Computed values

Cu3MnS4 in I-42m by r2SCAN meta-GGA -> average Bader charge of Cu 0.65 e, average Bader charge of Mn 1.23 e, average Bader charge of S -0.79 e
Sr₂SeBr₂ in R3̄m by r²SCAN+rVV10 -> effective mass of holes in the a–b plane 1.4 m_0, hole effective mass along c 19 m_0
Zn₅Ga₃ in Cmmm by r2SCAN meta-GGA -> perceptual lightness L* 94, a* value -1, colour coordinate b* -2, chroma in the CIE L*a*b* colour space 3
CH₄FrN₃ in Pnma by r²SCAN+rVV10 -> NN N–H separation 1.02 Å, NN C–N separation 1.34 Å, NN Fr–C separation 3.32 Å